Calculated properties

ZnPt8Ba3 (R3m) by r2SCAN -> Fermi-level density of states g(EF) in the presence of SOC 0.39 per eV per atom
ZnIr2Ti (Fm-3m) by r2SCAN -> Fermi-level density of states g(EF) in the presence of SOC 0.08 per eV per atom, cohesion energy calculated with SO coupling 5.50 eV atom⁻¹
Li3CePa2Se6 (C2/m) by r2SCAN -> Fermi-level density of states g(EF) in the presence of SOC 0.40 per eV per atom
Cu2Sn3 (P63/mmc) by r2SCAN -> Fermi-level density of states g(EF) in the presence of SOC 0.39 per eV per atom
Sn3Ag2Se6 (C2/m) by r2SCAN -> Fermi-level density of states g(EF) in the presence of SOC 0.26 per eV per atom
Mo4Hf9P (P63/mmc) by r2SCAN -> Fermi-level density of states g(EF) in the presence of SOC 0.58 per eV per atom
YMgAu2 (Fm-3m) by r2SCAN -> Fermi-level density of states g(EF) in the presence of SOC 0.49 per eV per atom
PrPtSi (I41md) by r2SCAN -> Fermi-level density of states g(EF) in the presence of SOC 0.65 per eV per atom
Ga2PtRhLa (P4/nmm) by r2SCAN -> Fermi-level density of states g(EF) in the presence of SOC 0.42 per eV per atom
Rh6CrW (P-6m2) by r2SCAN -> Fermi-level density of states g(EF) in the presence of SOC 0.85 per eV per atom, cohesion energy calculated with SO coupling 5.53 eV atom⁻¹
La2Ca3Sb3O14 (C2/m) by r2SCAN -> Fermi-level density of states g(EF) in the presence of SOC 0.29 per eV per atom
Pd5ULi2 (I4/mmm) by r2SCAN -> Fermi-level density of states g(EF) in the presence of SOC 0.47 per eV per atom
SnAu2AgBa (I-4m2) by r2SCAN -> Fermi-level density of states g(EF) in the presence of SOC 0.40 per eV per atom
AlCuIrMg (F-43m) by r2SCAN -> Fermi-level density of states g(EF) in the presence of SOC 0.32 per eV per atom, cohesion energy calculated with SO coupling 4.37 eV atom⁻¹
Pu3CaRb4O8 (R-3m) by r2SCAN -> Fermi-level density of states g(EF) in the presence of SOC 0.52 per eV per atom
SrLaIr (P21/m) by r2SCAN -> Fermi-level density of states g(EF) in the presence of SOC 0.40 per eV per atom
Pd2TaMg (P4/mmm) by r2SCAN -> Fermi-level density of states g(EF) in the presence of SOC 0.50 per eV per atom
InPtGe (C2/m) by r2SCAN -> Fermi-level density of states g(EF) in the presence of SOC 0.34 per eV per atom
Al7Au16Zr6 (Fm-3m) by r2SCAN -> Fermi-level density of states g(EF) in the presence of SOC 0.28 per eV per atom
Cu2NaTe2 (P-3m1) by r2SCAN -> Fermi-level density of states g(EF) in the presence of SOC 0.53 per eV per atom
AuPt4Ca2Ge3 (P-4m2) by r2SCAN -> Fermi-level density of states g(EF) in the presence of SOC 0.53 per eV per atom
AuTi2C MAX phase by r2SCAN -> Fermi-level density of states g(EF) in the presence of SOC 0.81 per eV per atom
SnPtEr (P-62m) by r2SCAN -> Fermi-level density of states g(EF) in the presence of SOC 0.29 per eV per atom
Au2La6PN (P21/c) by r²SCAN+rVV10 -> Fermi-level density of states g(EF) in the presence of SOC 0.70 per eV per atom
RhMnZrHf (F-43m) by r2SCAN -> Fermi-level density of states g(EF) in the presence of SOC 0.30 per eV per atom, cohesion energy calculated with SO coupling 5.45 eV atom⁻¹
Ga2Pt7Sr3 (R-3m) by r2SCAN -> Fermi-level density of states g(EF) in the presence of SOC 0.35 per eV per atom
Pt2NiCa2 (Immm) by r2SCAN -> Fermi-level density of states g(EF) in the presence of SOC 0.38 per eV per atom, cohesion energy calculated with SO coupling 4.56 eV atom⁻¹
BiAg6Br12 (R-3) by r²SCAN+rVV10 -> Fermi-level density of states g(EF) in the presence of SOC 0.73 per eV per atom
In3Rh4Ta (P4/mmm) by r2SCAN -> Fermi-level density of states g(EF) in the presence of SOC 0.52 per eV per atom
PtSrSb (I41md) by r²SCAN+rVV10 -> Fermi-level density of states g(EF) in the presence of SOC 0.36 per eV per atom
AlPt12Hf3 (P4/mmm) by r2SCAN -> Fermi-level density of states g(EF) in the presence of SOC 0.29 per eV per atom, cohesion energy calculated with SO coupling 6.24 eV atom⁻¹
Hg3B2F8 (R-3m) by r²SCAN+rVV10 -> Fermi-level density of states g(EF) in the presence of SOC 0.11 per eV per atom